DFT results

Q: What does HISS give for near-interface trivalent silicon (two Si back bonds, one O back bond), HfO2/SiO2 bilayer on Si(001) (0.5 Å into the Si from interface 4, the lower (001) face of Si against SiO2, total charge +1, reaction: Si-H + H on an anion → bare Si + H2) (remark: one path at one site in one model; the same calculation in HSE06 missed its lab check)?
A: The reverse barrier is 0.68 eV.

Q: What does rev-vdW-DF2//r²SCAN+rVV10 give for the reaction O-H* + O-SiMe2(NMe2)* → (O)2SiMe2* + HNMe2 (later ligand exchange; following O-H* + SiMe2(NMe2)2 → O-SiMe2(NMe2)* + HNMe2; the grafted Si is bonded to one O of the surface) on a-InGaZnO4 surface, OH coverage 6.9 nm⁻² (1.16 nm² supercell) (remark: r2SCAN+rVV10 missed its lab check on barriers; a higher saddle may lie on the way; may be largely strain; one patch of a glass that a learned potential made; other bonds change too; the saddle covers only part of the step)?
A: The reverse activation barrier measured from the adsorbed final state is 0.20 eV and the overall reaction barrier, maximum energy rise from any state to a subsequent state, including product desorption is 1.08 eV.

Task: estimate the r2SCAN result for a defect-free In-O bonding site near the interface of an a-SiO2 film on a-InGaZnO4 (model 2) (0.2 Å into the amorphous SiO2 from interface 2, total charge 0, reaction: In-O + H2O → In-OH + H-O) (remark: one path at one site in one model; the bonds that change differ from those named; not checked against measurements).
Answer: reverse barrier 0.53 eV

Task: estimate the HISS result for O vacancy close to the Al0.25Ga0.75N(0001)/Al2O3 interface (1.1 Å into the amorphous Al2O3 from interface 2, the N face, (000-1), of Al0.25Ga0.75N against Al2O3, total charge +1, reaction: H in the O vacancy → the vacancy + H on a nearby anion) (remark: one path at one site in one model; the products have a lower arrangement; not checked against measurements).
Answer: reverse barrier 1.12 eV and total-energy change from initial to final state 1.30 eV

Q: What does RPBE//r²SCAN+rVV10 give for the etch step (*Si)SiF3 + H2O(g) → *SiH + SiF3(OH)(g) (H2O breaking the last Si-Si back bond; once the site has reacted with 2 F2) on silicon (100) surface in the 2×1 reconstruction with one fluorine atom at each end of every dimer (cell area 1.18 nm²) (remark: r2SCAN+rVV10 missed its lab check on barriers; a higher saddle may lie on the way; may include the relief of strain in an etched pit; the saddle covers only a later part of the step; the saddle covers only part of the step)?
A: The E(TS) − E(adsorbed products) is 1.96 eV.

Task: estimate the HSE06 result for regular Si–Si bond near the Si(001)/SiO2 interface (0.2 Å into the amorphous SiO2 from interface 2, total charge +1, reaction: Si-H-Si → Si-Si + H on a nearby anion) (remark: one path at one site in one model; the products have a lower arrangement; not checked against measurements).
Answer: reverse barrier 1.26 eV and total-energy change from initial to final state 0.35 eV

Q: What does RPBE//r²SCAN+rVV10 give for the etch step (*Ge)(*Si)(*SiCl)GeCl + HCl(g) → (*Ge)(*SiCl)GeCl2 + *SiH (HCl breaking the Ge-Si back bond) on Cl/Si0.5Ge0.5(100)-(2×1) at a coverage of one Cl on each dimer atom (at the Ge that starts bonded to Cl at 2.16, Si at 2.41, Si at 2.47 and Ge at 2.44 Å, whose 2.41 Å bond breaks, 1.22 nm² cell) (remark: r2SCAN+rVV10 missed its lab check on barriers; a higher saddle may lie on the way; a lower path may exist; one random arrangement of the alloy; other bonds change too; the product probably lies well above its usual form)?
A: The reverse barrier is 0.76 eV.

Task: estimate the ωB97M-V//r²SCAN+rVV10 result for the etch step (*N)SiF3 + H2O(g) + H2O(g) → *NH + H2O(g) + SiF3(OH)(g) (H2O breaking the last Si-N back bond, with a second H2O as the proton's relay; once the site has reacted with 2 HF; the site also has a dative bond) on β-Si3N4(0001) with 6.0 NH2 and 6.0 NH per nm² (1.50 nm² cell) (remark: r2SCAN+rVV10 missed its lab check on barriers; a higher saddle may lie on the way; other bonds change too; the by-product is still bonded; the reference surface relaxed to a lower form).
Answer: reverse reaction barrier with the products still adsorbed 1.65 eV and overall activation energy with desorption included, taken as the largest climb from any state to a later one 1.37 eV